DFT results

formula	space group	case	functional	remark	net magnetic moment of the simulation cell (spin only) [μ_B]	highest spin moment of any atom [μ_B]
RbScO2	P63/mmc, No. 194	calcium dopant on a scandium site, 12.5% Ca doping, -4.5% biaxial strain in the (0001) plane	DFT (LDA)	doubtful	0.000	0.000